DFT results

According to a photodiode's simulation (drift-diffusion, with HSE06's gap and AMSET on r2SCAN's bands), orthorhombic MgSiN2 in Pna21 (remark: for evenly absorbed light, since the calculation absorbs none) has a photodiode cut-off frequency of 4.22 GHz and a saturation photocurrent density of 675.4 A/cm². According to a photodiode's simulation (drift-diffusion, with HSE06's gap and AMSET on r2SCAN's bands), PbB4O7 (lead tetraborate) in Pmn21, no. 31 (remark: for evenly absorbed light, since the calculation absorbs none) has a photodiode cut-off frequency of 2.89 GHz and a saturation photocurrent density of 2780.8 A/cm².